| compound | space group | theory | remark | formation energy referenced to the P21/c phases of LiBO2 and NaBO2 [meV/atom] |
|---|---|---|---|---|
| NaLi3B4O8 | P1 | SevenNet-l3i5 (machine-learned potential) | doubtful: the cell and its end members may not have kept one structure | 14.36 |